First-principles data

Q: What does HSE06 on r²SCAN geometries give for a Zn atom (bonded to 5 O at 1.97 to 2.43 Å) in amorphous InGaZnO4 (cooled at 270 K/ps) (defect-free, quenched sample 7) (remark: such values missed their lab check; a learned potential made the glass)?
A: The ⁶⁷Zn NMR quadrupolar coupling parameter C_Q is 19.5 MHz.